Computed values

diamond cubic Si (Fd-3m), In on Si's site next to interstitial Ni, charge 0, spin 1/2, about Cs symmetry, nucleus: Ni with 5 Si at 2.27 to 2.37 Å and 1 In at 2.53 Å, part of the defect and with the most spin by PBEsol on HSE06 geometries (remark: transition-metal guests' couplings missed their lab check; much of the isotropic part may be the PAW potential's error; the orbital term is left out, and may be large) => isotropic component of the nickel-61 hyperfine tensor 21.2 MHz